Computed values

crystal  symmetry  functional  volumetric mass density [g/cc]  E_hull (compound itself excluded from the hull) [meV/atom]  E_coh per atom [eV/atom]  density of states at the Fermi level [per eV per atom]
CaMgSi (calcium magnesium silicide)  Pnma  PBE  2.23  -82  3.10  0.042